HISS gives Pb1 Po2 Sn1(11-20) [R-3m] (4.6 Å film) a conduction band minimum below the vacuum level of 3.67 eV.
r2SCAN+D3(BJ)-ATM gives a sheet of CuSe2Cl [P21/c] (2 layers) a conduction band minimum below the vacuum level of 4.91 eV.
DFT-r2SCAN predicts that Au2 Ba1 Se4 V1(001) [I222] (8.3 Å film) has a conduction band minimum below the vacuum level of 5.11 eV.
HSE12 predicts that the (100) surface of SrIn2I4 [C2/m] (6.1 Å film) has a conduction band minimum below the vacuum level of 2.90 eV.
DFT-HSE06 gives the (010) surface of Pb2Sn2SeTe3 [C2/m] (8.9 Å film) a conduction band minimum below the vacuum level of 3.67 eV.
r2SCAN+rVV10+SOC predicts that F7 Sr1 Ta1(010) [P2₁/m] (10.8 Å film) has a conduction band minimum below the vacuum level of 3.74 eV.
DFT-PBEsol predicts that Cd1 S1 Se4 Zn4(100) [I-4m2] (8.0 Å film) has a conduction band minimum below the vacuum level of 3.95 eV.
optB88-vdW predicts that Al1 As5 Ga4(100) [Imm2] (4.0 Å film) has a conduction band minimum below the vacuum level of 3.55 eV.
LAK predicts that the (001) surface of Ge2Si3 [C2/c] (9.3 Å film, hydrogen-capped) has a conduction band minimum below the vacuum level of 3.13 eV.
DFT (LDA) predicts that N5 Sc4 Y1(100) [I4/m] (7.2 Å film) has a conduction band minimum below the vacuum level of 3.27 eV.
HISS gives a (010) slab of Cd4 Mg1 Se5 (about 9 Å thick ({110} on the underlying cubic axes), with Te for the outermost Se) a conduction band minimum below the vacuum level of 3.55 eV.
DFT-PBEsol gives the (010) surface of InAl4As3Sb2 [Imm2] (8.4 Å film) a conduction band minimum below the vacuum level of 4.23 eV.